When Ti2LiS4 in C2/m (metal: Li, role: cathode) is calculated with r2SCAN meta-GGA, the average voltage vs. Li down to 1.5 V is 1.84 V, the Li storage capacity down to 1.5 V is 116 mAh/g and the volume change on Li uptake down to 1.5 V is 3 %.